Simulation summary

DFT (r2SCAN) predicts that the Au-Zn-Al compound Au₅Zn₄Al (No. 123) has an elastic tensor component C11 of 143 GPa, an elastic tensor component C12 of 134 GPa, an elastic tensor component C13 of 133 GPa, an elastic tensor component C33 of 148 GPa, an elastic tensor component C44 of 51.4 GPa and an elastic tensor component C66 of 51.2 GPa.